Calculated properties

AlB2-type zirconium boride by HSE12+SOC → lowest optical phonon at the zone centre (negative if imaginary) 475.4 cm⁻¹
ZnLa2O4 (space group I4/mmm, #139) by BEEF-vdW → lowest optical phonon at the zone centre (negative if imaginary) 104.1 cm⁻¹